First-principles data

TiNiAl4 (P-1) by DFT (LDA) (remark: doubtful: it includes the strain energy of another functional's geometry) => energy relative to the F222 order -107.0 meV/atom